At the r2SCAN-D4//ωB97X-D3(BJ) level, the gas-phase conversion of Pt(CH2CHCH2)2 to Pt(CH2CHCH2)(SiH3) via silylation by Si2H6 with release of SiH3CH2CHCH2 (remark: not checked against measurements) shows an enthalpy change from reactants to products at 298 K of 61.2 kJ mol⁻¹.
At the ωB97M-V//ωB97X-D3(BJ) level, the gas-phase dissociative ionization e⁻ + tBuF → tBu⁺ + F + 2 e⁻ (parent molecule: tert-butyl fluoride) shows a 0 K thermochemical threshold energy of 11.59 eV.
At the RPBE level, diffusion of Ti-site Pt via Ti vacancies in C54 TiSi2 (path: the lowest for long-range travel along one line) (remark: not checked against measurements) shows a migration energy barrier of 4.10 eV.
According to DD-PBE0, an interstitial water molecule (undissociated or as an OH pair) in a-In2O3 (at a site beside a void where it rests at charge 0 as two hydroxyls, with O bonded to In at 2.14 Å, In at 2.21 Å, In at 2.64 Å, and O bonded to In at 2.25 Å, In at 2.29 Å, In at 2.30 Å) (remark: a learned potential made the glass; not checked against measurements, and a related check on crystals missed; one site in one model; includes a lasting rearrangement of the glass) has an E(2 OH) − E(intact molecule) of -0.87 eV.
According to r2SCAN+rVV10, the band of the symmetric Si-Cl stretch of Cl bonded to Si (mixed with the motion of the slab's own bonds; skeletal bend at Si bonded to three Cl and O; one mode per cell) at the reacting site after the step O-H* + Si(nPr)Cl3 → O-SiCl3* + C3H8 on α-cristobalite SiO2(101) with 4.9 single silanols per nm² (1.6 nm² cell) (remark: not checked against measurements; the product may have lower forms; less sure, as it couples to atoms that were held) has an infrared intensity I_⊥ (per cell, field perpendicular to the surface plane) of 29 km/mol.
At the transition-state theory on rev-vdW-DF2//r2SCAN+rVV10 level, H2 adsorbed on Cu2O(100) with 5.6 bridging OH per nm² (a model of copper's native oxide), carrying the product of O-H* + RuO4 → O-RuO3(OH)* (1.43 nm² cell) (remark: not checked against measurements; the precursor's own reaction is doubtful) shows a 350 °C rate constant for desorption as the intact molecule, as log10(k/s⁻¹) of 13.1 and a 450 °C rate constant for desorption as the intact molecule, as log10(k/s⁻¹) of 13.0.
According to RPBE//rev-vdW-DF2, the reaction B2* → 2 B* on Al/Ni-terminated NiAl(110) (remark: the surface itself rearranges; the saddle has no imaginary mode on a rigid slab) has a barrier height from the adsorbed reactant to the transition state of 0.92 eV.
According to r2SCAN+rVV10 on rescaled r2SCAN geometries, H bound to a monovacancy in V (Im-3m) (exposed to H2 gas at 1 bar, equilibrium vacancy population, compound formation suppressed) (remark: not checked against measurements; run without spin, though r2SCAN would give the crystal moments) has a log10 of the hydrogen solubility (atoms per host atom) at 100 °C of -27.8, a log10 of the hydrogen solubility (atoms per host atom) at 400 °C of -16.6 and a log10 of the hydrogen solubility (atoms per host atom) at 800 °C of -11.4.
According to HSE06 on r2SCAN geometries, a Zn atom (neighbours O at 1.89, 1.91 and 2.06 Å; H at 1.66 Å; nearest metal In at 2.88 Å; 1.66 Å from the defect) at an O vacancy holding one H (charge -1; as H on metal; the missing O was bonded to 3 In and 1 Zn; nearest metals Ga at 1.6 Å, In at 1.7 Å, In at 2.4 Å, Zn at 3.0 Å and In at 3.6 Å) in amorphous 2:1:1 indium-gallium-zinc oxide (remark: such values missed their lab check; a learned potential made the glass; metals trap two of the electrons, and in HSE06 such forms are almost never as stable as charge +1) has a ⁶⁷Zn C_Q of -25.7 MHz and an electric field gradient asymmetry parameter of 0.69.
According to LAK on r2SCAN geometries, an O atom (bonded to 4 In; 3.81 Å from the defect) at an O vacancy (charge 0; the missing O was bonded to 1 In, 1 Ga and 1 Zn; nearest metals Zn at 1.7 Å, In at 1.8 Å, Ga at 2.4 Å, Zn at 2.9 Å and In at 3.2 Å) in amorphous 2:1:2 indium-gallium-zinc oxide (remark: such values missed their lab check; a learned potential made the glass) has a ¹⁷O QCC (C_Q) of -2.75 MHz.
According to RPBE, Zn solute at the Σ3 (112)[1-10] STGB in fcc Cu (Γ = 1/0.63 atoms/nm²) (remark: the same calculation in r2SCAN missed its lab check) has an energy change on moving the solute from a substitutional site in bulk Cu to the most stable segregation site of -0.06 eV.
According to PBEsol ΔSCF on r2SCAN+rVV10 geometries, a Mo atom (in C5MoO5; bonded to 5 C, and to Si and 2 Ni of the surface) of reacted Mo(CO)6 (split into C5MoO5 (on Ni and Si) and CO (on Ni)) on pristine NiSi(010) in the Pnma setting with b as the smallest lattice parameter (adsorbed at an areal density of 0.89/nm²) (remark: not checked against measurements; the thin slab distorts; the surface is metastable, as it has a lower form; other products may be lower; less sure for a transition metal in a compound) has a Mo 3d5/2 core-level shift vs. Mo bonded to 6 C in gaseous molybdenum hexacarbonyl (adsorbate-free surface work function added) of -2.00 eV.
According to DFT (r2SCAN), an O atom (bonded to 1 Ga and 3 Zn; 2.60 Å from the defect) at interstitial H (charge -1; as H on metal; nearest metals Ga at 1.6 Å, In at 2.2 Å, Zn at 2.5 Å, In at 3.4 Å and Ga at 3.5 Å) in amorphous In-Ga-Zn oxide (In:Ga:Zn = 1:1:4) (remark: not checked against measurements; a learned potential made the glass; usually not the lowest form at this charge; includes a lasting rearrangement of the glass; without the cell's charged background, about 0.2 eV higher per unit of positive charge; with the core hole its sign may differ) has an initial-state O 1s binding energy relative to the average for oxygen in the defect-free film of 0.69 eV and an initial-state oxygen 1s core-electron binding energy minus that of the same atom without the defect of -0.12 eV.
At the HSE06//r2SCAN+rVV10 level, the reaction OH(surface) + 1/2 Cl2(g) → Cl(surface) + 1/2 O2(g) + 1/2 H2(g) on hydroxylated α-Al2O3(0001), with 15.3 bridging OH per nm², after replacing 15.3 OH per nm² by Cl (1.37 nm² cell) (remark: not checked against measurements; a rebuilt layer, which a real surface needn't reach) shows an average reaction energy from zero to this coverage of 2.12 eV.
According to RPBE ΔSCF on r2SCAN+rVV10 geometries, a Ta atom (in Cl4Ta; bonded to 4 Cl, and to O and 2 Ir of the surface) of reacted TaCl5 (split into Cl4Ta (on Ir and O) and Cl (on Ir)) on (2×2)-O_fcc/Ir(111) at θ_O = 0.25 (adsorbed at an areal density of 0.98/nm²) (remark: its lab check passed, but had no case like this; its calibration, in a metal, may not carry over; other products may be lower; less sure for a transition metal in a compound) has a BE(Ta 4f7/2) relative to the Fermi edge with single-line experimental calibration of 24.13 eV.
According to scalar-relativistic LDA, an isolated pair of neutral H and Cl atoms (lowest electronic state found, relative to the separate atoms) (remark: not checked against measurements) has an E_int at R = 0.6 Å of 30.66 eV, an E_int at R = 0.7 Å of 14.47 eV, an E_int at R = 0.8 Å of 5.201 eV, an E_int at R = 0.9 Å of -0.051 eV, an E_int at R = 1 Å of -2.938 eV and an E_int at R = 1.1 Å of -4.420 eV.
At the r2SCAN+rVV10 level, a free-standing (101) slab of tetragonal (P42/nmc) HfO2 with 6 cation layers (indexed on a 3.6 × 3.6 × 5.2 Å cell, bare, doped with 1 La for Hf and 1 F for O per 45 Å² cell, dopants in the second cation layer) (remark: not checked against measurements; the doped film is only metastable; the k-mesh can miss a band edge) shows an E_vac − E_VBM at the surface closest to the dopants of 6.74 eV, an ionization energy I of the face farther from the dopants of 6.33 eV, an electron affinity χ on the dopant side of 2.98 eV, a far-side electron affinity of 2.57 eV and a calculated electronic band gap (counting any surface states) of 3.77 eV.
At the DFT (r2SCAN) level, H bound to the Al vacancy in CuAl2 (I4/mcm) (nearest neighbors of H: 2 Al) shows a Bader charge on H of -0.92 e and a volume of the H atom's Bader basin of 9.1 Å³.
According to r2SCAN+rVV10, a loss peak (mostly the symmetric C-H stretch of CH3 bonded to C) in the infrared difference spectrum (after less before, reacting groups only, field normal to the surface, 20 cm-1 line width) of the step Et* + H* → C2H6 (earlier: C2H6 dissociates at a bond to H) on bare Ru(0001) (1.0 nm² cell) (remark: not checked against measurements; the product may have lower forms) has a lost infrared intensity, normalised to one cell and quoted for a single line of matching height of 5.3 km/mol.
According to r2SCAN+rVV10, CH3F/Mo(110), clean surface (not dissociated, surface concentration 0.89E14 cm-2) (remark: this method missed its lab check) has an adsorption energy, negative when adsorption is favourable of -0.46 eV.
At the DFT-PBEsol level, Se on N's site in β-Si3N4 (P63/m) (2c (on the threefold axis) N site, charge +1) (remark: its small supercell probably lowers the symmetry) shows a selenium–silicon distance for the 3 closest silicon neighbors of 2.19 Å and a radial force constant k_r between Se and each of its 3 nearest Si neighbours of 12.6 eV/Å².
According to PBEsol + Boltzmann transport with a constant mean free path, Sc3MgRu2 (P4/mmm) (after r2SCAN structural relaxation) (remark: the same calculation in r2SCAN missed its lab check) has a Hall carrier concentration n_H at 295 K (from the magnitude of the mean R_H) of 2.38 ×10²² cm⁻³ and a μ_Hall/ℓ (T = 295 K, MFP ℓ in nm) of 2.18 cm2/V·s.
According to DFT (r2SCAN), an additional iridium atom in the amorphous Al2O3 matrix (q = 0, ensemble mean over amorphous models, lowest-energy site in each) (remark: not checked against measurements; a learned potential made the glass) has a solution energy relative to bulk Ir of 4.38 eV and an insertion energy relative to an isolated Ir atom of -2.73 eV.
According to r2SCAN-D4/SMD//B3LYP-D4 with 12 explicit outer waters, the reaction [Ru(NH3)(H2O)5]²⁺ ⇌ [Ru(NH3)(OH)(H2O)4]⁺ + H⁺ in aqueous solution (remark: the same calculation in ωB97M-V/SMD missed its lab check; the method's mean absolute error on like measurements is 2.6 log units) has a pKa value at 25 °C of 6.0.